1. Mn diffusion along the (11-24)[1-100] symmetric tilt grain boundary in hcp Ru: PBEsol (remark: the same calculation in r2SCAN missed its lab check) energy change on segregation from the lowest-energy site in bulk Ru (negative if energetically favourable) -0.10 eV
2. Ti diffusion along the coincidence interface of Ru(0001) with Al-terminated α-Al2O3(0001), periodic interface cell with 3:1 surface cells, 30° between the lattices, Al<sub>2</sub>O<sub>3</sub> strain -1.6% × -1.6%: RPBE (remark: the same calculation in r2SCAN missed its lab check; an idealized interface; the cell's two interfaces act on each other across the thin layer) energy change on segregation from the lowest-energy site in bulk Ru (negative if energetically favourable) -1.27 eV
3. Al interface diffusion at the Ru(0001) ∥ TiN(111) CSL interface (Ti termination), periodic interface cell with 16:13 surface cells, 13.9° between the lattices, TiN strain 0.3% × 0.3%: PBEsol (remark: the same calculation in r2SCAN missed its lab check; an idealized interface) energy change on segregation from the lowest-energy site in bulk Ru (negative if energetically favourable) -0.32 eV